| crystal | space group | system | method | formation energy from the elements [eV atom⁻¹] |
|---|---|---|---|---|
| rhombohedral Sr2Mo2Ni12Ga3 | R3m | - | r2SCAN meta-GGA | -0.13 |
| RbTl(BF4)2 | R-3m | - | r2SCAN meta-GGA | -3.03 |
| PbBiO2Br | Cmcm | - | HSE06+D3 | -1.23 |
| hexagonal ScCuSn | P63mc | - | r2SCAN meta-GGA | -0.59 |
| monoclinic RaPd2Ga2 | C2/c | - | r2SCAN meta-GGA | -0.66 |
| schafarzikite-type zinc antimonite | - | - | r2SCAN+D4 | -1.51 |
| monoclinic Cs2PbO2 | P21/c | - | r2SCAN+rVV10 | -1.40 |
| tetragonal YPt3Ge | P4mm | - | r2SCAN meta-GGA | -0.98 |
| rhombohedral Sr3YCoO6 | R-3c | - | r2SCAN meta-GGA | -2.86 |
| trigonal TiW2Os3N2 | P-3m1 | - | r2SCAN meta-GGA | -0.53 |
| monoclinic Na7Lu8AuS16 | C2 | - | r2SCAN meta-GGA | -2.01 |
| diyttrium carbide electride | - | - | r2SCAN+rVV10 | -0.43 |
| rhombohedral LaGaO3 | R-3c | no spin | r2SCAN meta-GGA | -2.96 |
| cubic Au2ZrGa | Fm-3m | - | r2SCAN meta-GGA | -0.46 |
| tetragonal Ta2Os | I4/mmm | - | r2SCAN meta-GGA | -0.35 |
| orthorhombic ThRuSn | Pnma | - | r2SCAN meta-GGA | -0.59 |
| orthorhombic Cs2PdAs2 | Cmcm | - | r2SCAN+rVV10 | -0.66 |
| tetragonal HfGeTe | P4/nmm | - | r2SCAN meta-GGA | -0.73 |
| SrCa2Si2O7 | I4/mmm | - | r2SCAN meta-GGA | -3.10 |
| rhombohedral Ba3Se2F2 | R-3m | - | r2SCAN+rVV10 | -3.15 |
| cubic ordered BeTe0.25Se0.75 | P-43m | - | vdW-DF-cx | -0.69 |
| tetragonal TiPt2 | I4/mmm | - | r2SCAN meta-GGA | -0.90 |
| orthorhombic CsCu2NbTe4 | Pma2 | - | r2SCAN+rVV10 | -0.55 |
| luzonite Ga0.75Al0.25As | P-43m | - | r2SCAN+rVV10 | -0.48 |